Computed values

Compound  Case  Method  Remark  Result
β-Si3N4  Ir_{Si}, charge 0, spin 1/2, about Cs symmetry, nucleus: N with 2 Si at 1.73 Å and 1 Ir at 2.03 Å, 2.03 Å from the atom with the most spin  HSE06  -  a_iso(¹⁴N) -0.19 MHz; nitrogen-14 anisotropic hyperfine parameter (A∥ − a)/2 2.73 MHz; ¹⁴N quadrupole coupling constant e²qQ/h -3.32 MHz; asymmetry parameter η 0.71; spin-up minus spin-down electron count in the atom's Voronoi cell 0.049 electrons; N_p↑ − N_p↓ in the atom's PAW sphere 0.027 electrons
AlN  C_{N}–Ti_{Al}, charge +1, spin 1/2, about C3v symmetry, nucleus: N with 1 Ti at 1.92 Å and 3 Al at 1.92 to 1.93 Å, 3.15 Å from the atom with the most spin, mean of 3 alike  PBEsol on HSE06 geometries  -  a_iso(¹⁴N) -0.49 MHz; nitrogen-14 anisotropic hyperfine parameter (A∥ − a)/2 0.07 MHz; ¹⁴N quadrupole coupling constant e²qQ/h -0.50 MHz; spin-up minus spin-down electron count in the atom's Voronoi cell -0.003 electrons
hexagonal BN  C_{N}–V_{B}, at the measured lattice, charge -1, spin 1/2, about C1 symmetry, nucleus: N with 3 B at 1.42 to 1.63 Å, part of the defect, 2.82 Å from the atom with the most spin  DD-PBE0 on HSE06 geometries  a lower, rearranged state exists  a_iso(¹⁴N) 0.14 MHz; nitrogen-14 anisotropic hyperfine parameter (A∥ − a)/2 0.28 MHz; ¹⁴N quadrupole coupling constant e²qQ/h -2.74 MHz; spin-up minus spin-down electron count in the atom's Voronoi cell 0.003 electrons
GaN  Au_{Ga}, charge 0, spin 1, about Cs symmetry, nucleus: N with 3 Ga at 1.93 to 1.95 Å and 1 Au at 2.20 Å, 2.2 Å from the atom with the most spin, mean of 2 alike  HSE06  the ground state is unsure  a_iso(¹⁴N) 17.6 MHz; nitrogen-14 anisotropic hyperfine parameter (A∥ − a)/2 9.90 MHz; ¹⁴N quadrupole coupling constant e²qQ/h 2.75 MHz; asymmetry parameter η 0.10; spin-up minus spin-down electron count in the atom's Voronoi cell 0.414 electrons; s-projected spin magnetization within the atom's PAW sphere 0.017 electrons